Simulation summary

When a neutral Zn vacancy defect (VZn) (next to 4 Ir and 6 Zn) in Zn8Ir4Ca in I4/mmm (26-atom cell, from the pure elements) is calculated with r²SCAN, the E_f is 1.9 eV.
When a neutral Rh vacancy defect (VRh) (site 1 of 3) in Rh9Y2Ca in C2/m (36-atom cell, from the pure elements) is calculated with r²SCAN, the E_f is 2.0 eV.
When a neutral Sb-on-Zr antisite (site 1 of 2) in Zr3Pt4Sb4 in I-42m (33-atom cell, from the pure elements) is calculated with rev-vdW-DF2 (remark: doubtful: it includes the strain energy of another functional's geometry), the E_f is 3.3 eV.
We ran vdW-DF2 on a neutral Al vacancy defect (VAl) (8-fold site) in Al3NiPt4Y2 in P-4m2 (30-atom cell, from the pure elements) (remark: doubtful: it includes the strain energy of another functional's geometry) and found that its E_f is 1.1 eV.
We ran GGA-PBEsol on a neutral Cd self-interstitial (Cd_i) in CdPb2Se3 in P-3m1 (24-atom cell, from the pure elements) and found that its E_f is 2.0 eV.
When neutral Ag on the Zn site (AgZn) (next to 11 Zn) in Zn14AgHf in Amm2 (32-atom cell, from the pure elements) is calculated with PET-OMAD-S (machine-learned potential), the E_f is -0.2 eV.
When neutral Fe on the La site (FeLa) in ZnFeLa2O6 in R-3 (40-atom cell, from the pure elements) is calculated with GGA-PBEsol (remark: doubtful), the E_f is 7.4 eV.
We ran PET-MAD-S 1.6 (machine-learned potential) on neutral Y on the Mg site (YMg) in CuAuPdY3Mg3 in P3 (27-atom cell, from the pure elements) and found that its E_f is 0.6 eV.
When a neutral Al-on-In antisite in InAl5P2As4 in P3m1 (48-atom cell, from the pure elements) is calculated with SevenNet-l3i5+D3(BJ) (machine-learned potential), the E_f is -0.9 eV.
We ran HSE on neutral Pd on the Se site (PdSe) in Pd3K2Se4 in Fddd (36-atom cell, from the pure elements) (remark: doubtful: it includes the strain energy of another functional's geometry) and found that its E_f is 2.1 eV.
We ran MACE-MPA-0 (machine-learned potential) on a neutral Cr vacancy defect (VCr) in Al7Cr in Fm-3m (32-atom cell, Al-rich) and found that its E_f is 0.4 eV.
When a neutral Sn vacancy defect (VSn) in Sn2Zn in Fm-3m (24-atom cell, Sn-rich) is calculated with vdW-DF3-opt1 (remark: doubtful: it includes the strain energy of another functional's geometry), the E_f is 0.8 eV.